Simulation summary

Calculations on Ba₃NiO₄ [R3̄, rhombohedral] with r2SCANh (remark: the magnetic order is undecided) yield a max. atomic moment of 1.46 μB, a net magnetization of 0.00 T and an energy gain of the FM state over the most stable alternative spin configuration of -1 meV per magnetic atom.